formula; space group; case; theory; remark; mh* (harmonic average over directions) [mₑ]
C18H8N4O2; C2/m; -; r2SCAN+D4; doubtful; 1.951
AgLuTe2; R-3m; -; DFT (PBEsol); -; 0.189
HgCd2Mg2Te5; No. 8; -; DFT-LDA; -; 0.218
XeF2; No. 139; uniaxial strain ∥ [001]: +1.5%; r2SCAN+rVV10; -; 1.896